DFT results

With rev-vdW-DF2, we obtain for one tungsten atom on free-standing monolayer 1H-TaS₂ with oxygen in place of one sulfur of the upper face (adsorbed from above) a Hirshfeld-partitioned spin magnetization on W of 0.00 μB, a total magnetic moment of 0 μB and a minimum W–Ta distance of 2.48 angstrom.